DFT results

[HSE06] Sb adatom on a freestanding GaSe monolayer (remark: such sites, shapes and spins missed their lab check): height of the Sb atom above the sheet's outer atomic plane (charge +1) = 2.36 Å, Bader charge of the Sb atom (charge +1) = 0.51 e, net spin moment (charge 0) = 3 μB, distance from the Sb atom to its nearest neighbour, Se (charge 0) = 4.22 Å, height of the Sb atom above the sheet's outer atomic plane (charge 0) = 3.61 Å, Bader charge of the Sb atom (charge 0) = 0.02 e